{"formula": "YMgRhIn3", "sg": "Pmma, orthorhombic", "xc": "DFT-r2SCAN", "enthalpy of formation [eV atom⁻¹]": -0.59}
{"formula": "Ca2TeSe", "sg": "P4/mmm, tetragonal", "xc": "r2SCAN+rVV10", "enthalpy of formation [eV atom⁻¹]": -2.08}